Calculated properties

Formula & System & Method & Remark & Result \\
\hline
a regular Si-Si bond near the interface of SiO2 on Si0.75Ge0.25(001) strained to Si & 1.6 Å into the Si0.75Ge0.25 from interface 1, total charge 0, reaction: Si-Si + H2 → Si-H + H-Si & HSE06 hybrid DFT & one path at one site in one model; the reactants have a lower arrangement; not checked against measurements & initial-state energy relative to the isolated neutral site and gas-phase H$_2$ 0.80 eV \\
a regular Si-N bond near the interface of Si3N4 on the polar faces of GaN & 1.1 Å into the amorphous Si3N4 from interface 2, the N face, (000-1), of GaN against Si3N4, total charge 0, reaction: Si-N + H2 → Si-H + H-N & HISS & one path at one site in one model; the bonds that change differ from those named; not checked against measurements & initial-state energy relative to the isolated neutral site and gas-phase H$_2$ 0.14 eV; transition-state energy, E$_{TS}$, with the bare neutral site and H$_2$ in the gas phase as the energy zero 2.49 eV; FS energy referenced to the separated reactants, neutral site and gas-phase H$_2$ 0.00 eV \\
single O vacancy in the near-interface region of an amorphous Al$_2$O$_3$/($\bar{2}$01)-oriented β-Ga$_2$O$_3$ structure & 1.1 Å into the amorphous Al2O3 from interface 1, total charge 0, reaction: the O vacancy + H2 → 2 H on its cations & HSE06 hybrid DFT & one path at one site in one model; not checked against measurements & initial-state energy relative to the isolated neutral site and gas-phase H$_2$ 1.45 eV; transition-state energy, E$_{TS}$, with the bare neutral site and H$_2$ in the gas phase as the energy zero 1.86 eV; FS energy referenced to the separated reactants, neutral site and gas-phase H$_2$ -0.70 eV \\
oxygen vacancy near the a-SiO$_2$/a-InGaZnO$_4$ interface & 5.9 Å into the amorphous SiO2 from interface 2, total charge 0, reaction: Si-Si + H2 → Si-H + H-Si & HISS & one path at one site in one model; may include a change elsewhere in the stack; not checked against measurements & initial-state energy relative to the isolated neutral site and gas-phase H$_2$ 0.02 eV; transition-state energy, E$_{TS}$, with the bare neutral site and H$_2$ in the gas phase as the energy zero 2.69 eV; FS energy referenced to the separated reactants, neutral site and gas-phase H$_2$ 0.42 eV \\
an O vacancy near the interface of monoclinic HfO2(001) on amorphous SiO2 & 0.6 Å into the amorphous SiO2 from interface 1, total charge 0, reaction: the O vacancy + H2 → 2 H on its cations & r2SCAN meta-GGA & one path at one site in one model; not checked against measurements & initial-state energy relative to the isolated neutral site and gas-phase H$_2$ 1.69 eV; FS energy referenced to the separated reactants, neutral site and gas-phase H$_2$ 0.20 eV \\
a regular As-As bond near the interface of Al2O3 on As-terminated In0.5Ga0.5As(001) & 1.2 Å into the In0.5Ga0.5As from interface 2, the lower As-terminated (001) face of In0.5Ga0.5As against Al2O3, total charge 0, reaction: As-As + H2 → As-H + H-As & r2SCAN meta-GGA & one path at one site in one model; not checked against measurements & initial-state energy relative to the isolated neutral site and gas-phase H$_2$ 0.07 eV; FS energy referenced to the separated reactants, neutral site and gas-phase H$_2$ 0.00 eV \\
regular Si-O bond near the interface of SiO2 on the polar faces of Al0.25Ga0.75N & 1.6 Å into the amorphous SiO2 from interface 1, the metal face, (0001), of Al0.25Ga0.75N against SiO2, total charge 0, reaction: Si-O + H2 → Si-H + H-O & HISS & one path at one site in one model; may include a change elsewhere in the stack; not checked against measurements & initial-state energy relative to the isolated neutral site and gas-phase H$_2$ -0.11 eV; transition-state energy, E$_{TS}$, with the bare neutral site and H$_2$ in the gas phase as the energy zero 1.13 eV; FS energy referenced to the separated reactants, neutral site and gas-phase H$_2$ -0.50 eV \\
intact Zn–O bond near the amorphous HfO$_2$/amorphous In$_3$GaZn$_2$O$_8$ interface & 0.4 Å into the amorphous HfO2 from interface 2, total charge 0, reaction: Zn-O + H2 → Zn-H + H-O & RPBE & one path at one site in one model; the bonds that change differ from those named; not checked against measurements & initial-state energy relative to the isolated neutral site and gas-phase H$_2$ 1.41 eV; transition-state energy, E$_{TS}$, with the bare neutral site and H$_2$ in the gas phase as the energy zero 2.15 eV; FS energy referenced to the separated reactants, neutral site and gas-phase H$_2$ 1.49 eV \\